First-principles data

crystal, system, functional, remark, shortest bond from adsorbate H to surface Si [Å], shortest bond from adsorbate H to surface N [Å]
H2 adsorbed on the clean β-Si3N4(0001) surface, "coverage 0.67 per nm², reacted: split into H (on N) and H (on Si), 1 H-H bond opened", r2SCAN+rVV10, "the surface is metastable, as it has a lower form", 1.48, 1.02